Computed values

We ran RPBE ΔSCF on r2SCAN+rVV10 geometries on a C atom (bonded to 3 H and C; one of 3 alike) of intact adsorbed tBuOH on O-covered Ir(111) (0.25 ML, fcc sites, 2×2) (adsorbate coverage of 0.98 per nm²) (remark: not checked against measurements; the hole is probably overscreened in this small cell) and found that its core-level C 1s binding-energy shift (relative to C bonded to 3 H and C in gaseous tBuOH, after adding the adsorbate-free surface's work function) is -0.42 eV.